Computed values

Formula, Symmetry, System, Method, Mean radial displacement of the defect's first coordination shell (positive outward) [Å], Displacement d_max of the most displaced host atom [Å]
RbZn4As3, #123, "neutral Zn vacancy (V_Zn), 32-atom cell", r2SCAN meta-GGA, -0.091, 0.178
LuFe2, #227, "neutral Fe vacancy (V_Fe), 24-atom cell", GGA-PBEsol, 0.059, 0.102
Zr3MoC4, #166, "neutral C vacancy (V_C) (next to 6 Zr), 32-atom cell", r2SCAN meta-GGA, 0.077, 0.184
LiGaSe2, #160, "neutral Se vacancy (V_Se) (next to 3 Ga and 1 Li), 28-atom cell", GGA-PBE, -0.132, 2.242
MoSeTe, #187, "neutral Mo vacancy (V_Mo) (next to 6 Se), 24-atom cell", rev-vdW-DF2, 0.017, 0.043
ordered Ga0.5Al0.5N, #156, "neutral N vacancy (V_N) (site 6 of 6), 48-atom cell", GGA-PBEsol, -0.027, 0.084
MoNiP, #189, "neutral Mo vacancy (V_Mo), 27-atom cell", GGA-PBEsol, -0.020, 0.064
Al2NP, R3m, "neutral P-on-Al antisite (3-fold site), 28-atom cell", DFT-LDA, 0.444, 0.563
LiAgTa2O6, R3, "neutral Ta vacancy (site 2 of 2), 40-atom cell", GGA-PBE, 0.168, 1.188
ordered CdS0.5Se0.5, #156, "neutral S-on-Se antisite (S_Se), 36-atom cell", GGA-PBEsol, -0.086, 0.102
W3MoGeSi7, #107, "neutral Ge-on-W antisite (Ge_W) (next to 2 Ge and 8 Si), 24-atom cell", GGA-PBE, 0.058, 0.081
ordered W0.75Mo0.25Se2, #25, "neutral Se vacancy (V_Se) (site 4 of 4), 24-atom cell", rev-vdW-DF2, -0.056, 0.071
TaNb3C3, #160, "neutral C vacancy (V_C) (site 1 of 3), under +1.5% of biaxial strain in the (0001) plane (on the ordered crystal's own axes), 28-atom cell", GGA-PBE, 0.038, 0.080
ordered In0.5Ga0.5Te, #166, "neutral Te-on-In antisite (Te_In), 28-atom cell", r2SCAN meta-GGA, 0.084, 0.088
alpha-quartz GeO2, P3221, "neutral O vacancy, 27-atom cell", DFT-LDA, -0.260, 0.342
TiTaAl2, #12, "neutral Ta-on-Al antisite (Ta_Al) (next to 4 Al, 4 Ta and 4 Ti), 36-atom cell", r2SCAN meta-GGA, -0.005, 0.063
K2Sb2ZrS6, #147, "neutral S-on-Sb antisite (S_Sb), 33-atom cell", GGA-PBEsol, -0.028, 0.254
HgZn2SeTe2, #156, "neutral Te vacancy (V_Te) (next to 3 Hg and 1 Zn), 24-atom cell", GGA-PBEsol, -0.390, 0.723
Ge2As2Te5, #164, "neutral Te-on-As antisite (Te_As), 36-atom cell", rev-vdW-DF2, 0.136, 0.190
ordered ZnS0.5Se0.5, #115, "neutral Se vacancy (V_Se), 32-atom cell", GGA-PBEsol, -0.202, 0.685
TiTa2NbAl12, Pmmm, "neutral Al vacancy (site 5 of 6), 32-atom cell", r2SCAN meta-GGA, -0.029, 0.063
BeSe, #186, "neutral Se vacancy (V_Se), under -3% of biaxial strain in the (0001) plane, 36-atom cell", GGA-PBEsol, -0.254, 0.298
orthorhombic PtSi, #62, "neutral Si-on-Pt antisite (Si_Pt), 32-atom cell", r2SCAN meta-GGA, 0.020, 0.294
Ga8PAs6Sb, #25, "neutral Sb-on-As antisite (Sb_As) (site 2 of 3), 32-atom cell", GGA-PBEsol, 0.127, 0.128